compound & system & functional & remark & vertical emission energy for radiative electron capture at charge state +1 [eV] & vertical photoionisation energy for electron release from charge state 0 [eV] & E$_{em}$^vert (h⁺ capture, initial q = 0) [eV] & vertical optical transition energy for hole ionization at q = +1 [eV] \\
\hline
4H-SiC & hydrogen–vacancy defect pair (H$_\text{i}$–V$_\text{C}$), on the quasi-cubic site of C, net spin 0 μB at charge +1 and 1 μB at charge 0 & HISS & such values missed their lab check & 0.91 & 1.89 & 1.79 & 2.77 \\